DFT results

- MoTeS (P21/m), species: Te, start: crystal: r²SCAN+D4 weight loss as tellurium in the first decomposition step 16.6 %
- Ba₂BiO (I4/m, no. 87): DFT (PBE) volume 34.1 Å³/atom
- AgMnTe2 (Fd-3m): r²SCAN+rVV10 maximum local magnetic moment 4.21 μB, magnetization 0.48 T, Fermi-level spin polarization magnitude 98 %, min(E_non-FM) − E_FM 37 meV per magnetic atom
- Li₃Co₂TaO₆ (Fddd, no. 70): r²SCAN+U maximal altermagnetic spin-splitting energy 0.21 eV, average altermagnetic (AM) splitting of opposite-spin bands 0.039 eV, altermagnetic (AM) stabilisation energy ΔE = min(E_non-AM) − min(E_AM) 3.2 meV per magnetic atom
- RbFeF₃ (P4/mmm, no. 123): r²SCAN+rVV10 formation energy from the elements -2.71 eV/atom
- Li5AlGe2 (Pmmn): DFT (PBE) formation energy from the elements -0.34 eV/atom
- TaWNi₃Ir₃ (Pm, no. 6): DFT (r2SCAN) volume 13.4 Å³/atom
- BaMnGe (P4/nmm): DFT (PBE) theoretical density 4.93 g/cm3, energy relative to competing phases 108 meV per atom, atomization energy per atom 3.48 eV/atom, total DOS at the Fermi energy 0.44 per eV per atom